Simulation summary

| formula | method | Ta–F bond distance (reacting bond, first reactant) [angstrom] | Ta-F Mayer BO (reacting bond, reactant 1) | Hirshfeld charge of Ta in the first reactant [e] | bond distance d(Al–C) (reactant 2, reacting bond) [angstrom] | Mayer bond order of the second reactant's reacting aluminum–carbon bond | q(Al) (Hirshfeld, second reactant) [e] |
|---|---|---|---|---|---|---|---|
| the gas-phase ligand exchange Ta(CH3)F4 + Al(CH3)3 → Ta(CH3)2F3 + Al(CH3)2F | ωB97X-D3(BJ) | 1.88 | 1.02 | 0.94 | 1.96 | 1.05 | 0.59 |